Simulation summary

According to PBEsol, intermetallic TiWTa4Al18 in Cmmm, orthorhombic has a bulk modulus of 137 GPa.

At the LAK level, ordered InAs0.4Sb0.6(100) surface in I-4m2, tetragonal (9.2-Å-thick slab) shows an electron affinity of 3.92 eV.

According to PBE+D3(BJ), a sheet of hafnium vanadium sulfide (HfVS4) in P2/m, monoclinic (thickness of 2 layers) has a mean distance to the nearest neighbour of 2.414 Å, a height between the outermost atoms of 8.612 Å and a mean spacing of the layers of 5.620 Å.

At the r2SCAN level, a neutral Al vacancy (V_Al) in ordered YSc0.5Al0.5N2 in R3m, rhombohedral (32 atoms/cell) shows a mean outward shift of the defect site's first shell of neighbours of 0.138 Å and a largest shift of a host atom of 0.162 Å.

At the PBE level, Ca2CuO2Cl2(100) surface in I4/mmm, tetragonal (7.7-Å-thick slab) shows a density of states within about 0.2 eV of the Fermi level of 0.347 states/eV per atom.

According to HSE06, As substituting for Te (next to 3 Sb) in a sheet of BiSbSTe2 (7.14% As) (remark: doubtful: the k-mesh, or the interpolation on it, may be too coarse) has a theoretical widest gap near the Fermi level of 1.008 eV, a theoretical gap between filled and empty levels of 0.032 eV, a net spin moment of the cell of 1 μB and a largest spin moment on one atom of 0.067 μB.

At the PBE level, a Ru-on-Nb substitution (Ru_Nb) in tantalum niobium nitride (TaNb2N3) in P-6m2, hexagonal (1 out of 8) shows a substitution energy of 3.64 eV.

According to LDA, a P-on-Se substitution (P_Se) in a sheet of niobium selenide (NbSe2) (+0.5% in-plane biaxial strain, 12.5% P doping) has a work function of 5.30 eV.

At the PET-OMat-S (machine-learned potential) level, a P-on-Se substitution (P_Se) (next to 1 Hg and 3 Mg) in ordered Mg0.5Hg0.5Se in R3m, rhombohedral (1 out of 14) shows a substitution energy of 1.95 eV.

At the PBE+D3(BJ) level, a Cr-on-W substitution (Cr_W) (next to 4 S and 2 Se) in ordered WS1.5Se0.5 in C2/m, monoclinic (1 out of 8) (remark: doubtful) shows a theoretical widest gap near the Fermi level of 0.621 eV and a theoretical gap between filled and empty levels of 0.621 eV.

At the WC level, ordered Mg0.5Zn0.5O in P3m1, trigonal (remark: doubtful: it includes the strain energy of another functional's geometry) shows an energy of formation of -2.07 eV/atom.

At the r2SCAN level, a vanadium-on-Mo substitution in beta-MoSi2 in P6222, hexagonal (x_V = 16.7%) shows a lattice constant a of 4.589 Å, a lattice constant c of 6.512 Å, a mean distance from the doped site to its 10 nearest neighbours of 2.591 Å and a change in volume per atom of -0.921 %.

At the PBEsol level, an Au-on-Ni substitution (Au_Ni) in intermetallic FeCoPdNi in Pmmm, orthorhombic (x_Au = 25%) shows a lattice constant a of 3.626 Å, a lattice constant b of 3.634 Å, a lattice constant c of 3.718 Å, a mean distance from the doped site to its 12 nearest neighbours of 2.650 Å and a change in volume per atom of 3.830 %.

At the PBEsol level, titanium molybdenum nitride (TiMoN2) in P-6m2, hexagonal shows a density of states within about 0.2 eV of the Fermi level of 0.343 states/eV per atom, a mean Fermi velocity of 2.081 10⁵ m/s, a shear modulus (Hill average) of 227.2 GPa, a Young's modulus (Hill average) of 554.8 GPa, an elastic constant C11 of 613.8 GPa and an elastic constant C12 of 205.0 GPa.

According to PBEsol, ordered Sc0.5In0.5N in I41/amd, tetragonal has a lattice constant a of 4.584 Å, a lattice constant c of 9.079 Å, a density of 6.538 g/cm³, a mean distance to the nearest neighbour of 2.231 Å and a shortest distance between two atoms of 2.211 Å.

According to PBEsol, Ti2CO(11-20) surface in R-3m, rhombohedral (7.5-Å-thick slab) has a mean distance to the nearest neighbour of 2.039 Å, a distance between the film's outermost nuclei of 6.094 Å and a shortest distance between two atoms of 2.002 Å.

At the PBE level, the (111) surface of Ru in Fm-3m (10.9 Å film) shows a density of states within about 0.2 eV of the Fermi level of 1.304 states/eV per atom.

At the AM05 level, the (10-10) surface plane of manganese iron telluride (MnFeTe2) in P-3m1, trigonal (14.1-Å-thick slab) (remark: doubtful: it includes the strain energy of another functional's geometry) shows a surface energy of 0.73 J/m2.

According to SCAN, hcp Cu(0001) surface (12.5-Å-thick slab) (remark: doubtful: it includes the strain energy of another functional's geometry) has a surface energy of 1.58 J/m2. Experimentally, Cu (Fm-3m) has a mean surface energy of 1.725 J/m² (crystal-vapour).

At the PBEsol level, lanthanum iridium germanide (LaIrGe3) in I4mm, tetragonal shows an energy of formation of -0.77 eV/atom.

At the PBEsol level, the (010) surface plane of hafnium zirconium titanium nitride (HfZrTiN3) in Imm2, orthorhombic (6.7-Å-thick slab) shows a density of states within about 0.2 eV of the Fermi level of 0.329 states/eV per atom.

At the PBEsol level, ordered Sn0.5Ge0.5S0.5Se0.5(11-20) surface in R3m, rhombohedral (8.0-Å-thick slab) shows an electron affinity of 3.98 eV.

At the PBE0@PBE level, chalcopyrite AgGaS2(110) surface in I-42d, tetragonal (4.1-Å-thick slab) shows a theoretical band gap of 4.30 eV. Measurements on bulk AgGaS2 (I-42d) find a band gap of 2.7 eV (300 K, thermal gap).

According to r2SCAN, a sheet of InCr3O4Cl4 has a largest spin moment on one atom of 2.491 μB.